Si2H6 on Ru/Si-terminated CsCl-type RuSi(110) precovered with 13.4 O atoms per square nanometre, surface cell area 0.97 nm² / rev-vdW-DF2 (remark: the surface itself rearranges; it may split as it lands; the layer has a lower arrangement that the search missed; may include a further rebuilding of the surface) / r_max(Si–H), adsorbate-internal bonds: 1.50 Å / Si–Si bond length in the adsorbate: 2.35 Å